Computed values

At the r2SCAN+rVV10 level, rhombohedral CsRbPtH2 in R3m, no. 160 shows a hydrogen 1s occupation number per atom of 1.4 and a centroid of the occupied H 1s PDOS (E_VBM = 0) of -2.41 eV. At the r2SCAN+U level, Yb2V2O7 in Fd-3m shows an oxygen 2p occupation number per atom of 4.9 and a centre of gravity of the occupied O 2p states with respect to the Fermi energy of -3.70 eV.